Simulation summary

LDA predicts that Ba₂Ca₂GeSe₈Si in Pm, No. 6 (remark: doubtful: it includes the strain energy of another functional's geometry) has a formation energy per atom of -1.33 eV per atom.
PBEsol gives BiLaLi₂SSe₃ in Pm, No. 6 a formation energy per atom of -1.25 eV per atom.